First-principles data

## 3C-silicon carbide, carbon–vacancy complex (C_Si–V_Si), 3C polytype, charge -1, spin 3/2, about Cs symmetry, nucleus: Si with 4 C at 1.83 to 1.94 Å, 3.51 Å from the atom with the most spin, mean of 2 alike
HSE results
remark: the isotropic part lacks core polarization
smallest-magnitude principal value of the ²⁹Si hyperfine tensor: 8.01 MHz
²⁹Si A-tensor principal component of second-largest magnitude: 8.51 MHz
silicon-29 hyperfine interaction along the principal axis of strongest coupling: 8.83 MHz